Simulation summary

formula, symmetry, system, theory, remark, result
beta-LaS2, -, "missing lanthanum atom, at the chemical potential limit most favorable to the defect", r2SCAN with HSE06 band edges, further charges may be stable, formation energy with Fermi level in mid gap 1.84 eV
orthorhombic V6Si5, Ibam, "neutral missing silicon atom, Wyckoff position 4a at (0, 0, 0.25), Si-rich limit", r2SCAN meta-GGA, -, unrelaxed formation energy 2.93 eV; change of net moment -0.9 μB
(10-10) hexagonal perovskite Ba3MgRu2O9 surface, -, "terminated by half a layer of Ba2Mg2, with O beneath, from the bulk band edges", r2SCAN meta-GGA, -, electron affinity 2.3 eV
MnAl0.75Mg0.25Ge, P4/nmm, random alloy, r2SCAN meta-GGA, -, energy of formation -0.2 eV per atom